| crystal | symmetry | theory | absorption length at 30.4 nm (TDDFT) [nm] | absorption length at 58.4 nm (TDDFT) [nm] | reflectance at a wavelength of 30.4 nm from time-dependent density functional theory [%] | reflectance at a wavelength of 58.4 nm from time-dependent density functional theory [%] |
|---|---|---|---|---|---|---|
| V5S8 (pentavanadium octasulfide) | C2/m | r2SCAN | 68.0 | 9.3 | 0.12 | 27.8 |
| Na2MnTiS4 | P2/m | r2SCAN | 36.7 | 18.1 | 0.12 | 7.8 |
| RhIr4 | I4/m | r2SCAN | 12.5 | 3.5 | 2.94 | 30.4 |
| TiNbC2 | R-3m | r2SCAN | 10.4 | 6.2 | 1.32 | 31.1 |
| Nb2CN | R-3m | r2SCAN | 6.6 | 5.3 | 3.26 | 28.5 |
| Al3BS6 | Pc | r2SCAN | 297.8 | 19.4 | 0.25 | 10.7 |
| WReB4 | Pmmn | r2SCAN | 29.3 | 5.5 | 0.66 | 50.7 |
| Ti3MoN4 | Pm-3m | r2SCAN | 9.9 | 5.0 | 1.56 | 23.2 |